{"formula": "Zn₆PtGe", "sg": "Fm3̄m", "xc": "PBEsol", "net magnetization [μB per atom]": 0.00}
{"formula": "GdH₂", "sg": "Fm3̄m", "xc": "r²SCAN", "net magnetization [μB per atom]": 0.00}